Within r²SCAN+rVV10, the reaction Ge2H6(g) → Ge2H5* + H* (dissociative adsorption) at two bonded surface atoms (bare Si and bare Si) on H-terminated Si(110) except at the reaction site (periodic surface cell, 1.25 nm²) is found to have a change in activation energy on including ZPE, with the adsorbed state as the initial state of -0.09 eV, a ZPE(TS) − ZPE(separated reactants) of -0.07 eV and a ZPE contribution to the adsorption energy of the precursor state before reaction of 0.02 eV. Within r²SCAN+rVV10, the etch step *RuF + *F → RuF2(g) (the Ru is an adatom, and takes F from the terrace) on Ru(0001) with 1.0 F/nm² on the terrace (1.01 nm^2 surface supercell) is found to have a ZPE correction to the activation energy of -0.01 eV. Within r²SCAN+rVV10, the reaction SiH2* → SiH* + H* (decomposition of an adsorbed fragment; the group's H moves to a surface Ge atom that is two bonds from its site) bridging the two atoms of one dimer (Ge and Ge) on Si(001) 2×1 surface with the first layer replaced by Ge, without co-adsorbates (periodic surface cell, 2.36 nm²) is found to have a zero-point energy correction to the activation energy of -0.10 eV. The reaction NH3(g) + CH3* → NH2* + CH4(g) (exchange with a surface group; the molecule's H atom bonds to the surface group's C atom, and the rest of the molecule stays on the surface) at a surface Ga atom on otherwise H-covered GaN(0001), with one Al atom in the nearest like top site that isn't bonded to the site (H on three top atoms in four, a neighbouring Ga bears H, 1.05 nm² cell) was studied in r²SCAN+rVV10, where its change in activation energy on including ZPE, with the adsorbed state as the initial state equals -0.17 eV, its ZPE(TS) − ZPE(separated reactants) equals -0.02 eV, its ZPE contribution to the adsorption energy of the precursor state before reaction equals 0.15 eV and its zero-point vibrational contribution to the energy of reaction, from isolated reactants to isolated products equals 0.05 eV. The reaction N-H* + N-SiH2(NEt2)* → (N)2SiH2* + HNEt2 (later ligand exchange; following N-H* + SiH2(NEt2)2 → N-SiH2(NEt2)* + HNEt2; the grafted Si is bonded to one NH of the surface) on β-Si₃N₄(0001) surface with 6.0 NH₂/nm² and 6.0 NH/nm² (periodic surface cell, 1.50 nm²) was studied in r²SCAN+rVV10, where its zero-point energy correction to the activation energy equals 0.03 eV and its zero-point energy correction to the reaction energy to the separated products equals 0.01 eV. The etch step (*Ge)2(*GeH)GeH + HBr(g) → (*Ge)2GeHBr + *GeH2 (HBr breaking the Ge-Ge dimer bond) on dimerized Ge(100)-(2×1) with one terminal Ge-H bond per dimer atom (supercell cross-section 1.28 nm²) was studied in r²SCAN+rVV10, where its ΔE_ZPE, adsorbed reactant to TS equals -0.05 eV, its ΔZPE (separated reactants → TS) equals -0.03 eV, its zero-point contribution to the adsorption energy of the reactant equals 0.02 eV and its ZPE correction to the reaction energy (separated reactants → product) equals 0.06 eV. The reaction O-WCl4* + SiH4 → O-WHCl3* + SiH3Cl (ligand swap with a co-reactant; following O-H* + WCl5 → O-WCl4* + HCl; the grafted W is bonded to one O and one OH of the surface) on SiO₂(101) surface (α-cristobalite) bearing 4.9 OH/nm² as single silanols (periodic surface cell, 1.63 nm²) was studied in r²SCAN+rVV10, where its change in activation energy on including ZPE, with the adsorbed state as the initial state equals 0.01 eV, its ZPE(TS) − ZPE(separated reactants) equals 0.05 eV, its ZPE contribution to the adsorption energy of the precursor state before reaction equals 0.04 eV and its zero-point vibrational contribution to the energy of reaction, from isolated reactants to isolated products equals 0.01 eV. The etch step *MoF3 + *F → MoF4(g) (the Mo is an adatom, and takes F from the terrace) on Mo(110) with 8.0 F/nm² on the terrace (1.12 nm^2 surface supercell) was studied in r²SCAN+rVV10, where its ZPE correction to the activation energy equals -0.02 eV. Within r²SCAN+rVV10, the reaction N2H4(g) → NH2* + NH2* (dissociative adsorption; NH2 goes to the N rest atom and NH2 to the Ga adatom) at an adatom and the nearest rest atom (bare Ga and bare N) on clean GaN(0001̄)-(2×2) with Ga adatoms (periodic surface cell, 1.05 nm²) is found to have a change in activation energy on including ZPE, with the adsorbed state as the initial state of -0.09 eV, a ZPE(TS) − ZPE(separated reactants) of 0.00 eV, a ZPE contribution to the adsorption energy of the precursor state before reaction of 0.10 eV and a zero-point energy correction to the reaction energy from the separated reactants to the product of 0.01 eV. The reaction SiH2Cl2(g) + H* → SiH2Cl* + HCl(g) (exchange with a surface group; the two bonds swap partners) at a surface C atom at a step's edge on H-covered 4H-SiC(0001) with bilayer steps (2.62 nm² cell) was studied in r²SCAN+rVV10, where its change in activation energy on including ZPE, with the adsorbed state as the initial state equals -0.12 eV, its ZPE(TS) − ZPE(separated reactants) equals -0.11 eV, its ZPE contribution to the adsorption energy of the precursor state before reaction equals 0.01 eV and its zero-point vibrational contribution to the energy of reaction, from isolated reactants to isolated products equals -0.09 eV. The ligand transfer F* + BBr3 → Br* + BFBr2, which hands Br to a top Al atom (originally bonded to 3 O and 3 F) on (0001) surface of fluorinated α-Al₂O₃, 15.3 F atoms/nm² (1.37 nm^2 surface supercell) was studied in r²SCAN+rVV10, where its ZPE(TS) − ZPE(adsorbed state) equals -0.02 eV, its ΔZPE of the transition state relative to the separated reactants equals -0.01 eV and its zero-point energy contribution to the adsorption energy prior to reaction equals 0.01 eV. The etch step NF3(g) → F (on 2 Hf) + NF2 (on 1 Hf) (NF3 breaking its N-F bond) on bare monoclinic HfO2(001) (1.06 nm² cell) was studied in r²SCAN+rVV10 (remark: the surface is metastable, as it has a lower form), where its ZPE(TS) − ZPE(adsorbed state) equals -0.03 eV, its ΔZPE of the transition state relative to the separated reactants equals -0.01 eV, its zero-point energy contribution to the adsorption energy prior to reaction equals 0.02 eV and its zero-point energy correction to the reaction energy, from separated reactants to product equals -0.01 eV.